Formula & Case & Theory & Remark & Total energy with respect to AbbA BcA stacking [meV per unit cell] \\
\hline
untwisted (0°) bilayer of MgBr$_{2}$ atop GaSe with the bottom-to-top stacking sequence AbbA CaB & stacking order: bottom → top, anions: uppercase, in-plane lattices: strained to match & HSE06-D3(BJ) on r2SCAN+rVV10 geometries & not checked against measurements; sensitive to the layer spacing, which this method didn't relax & 0.06 \\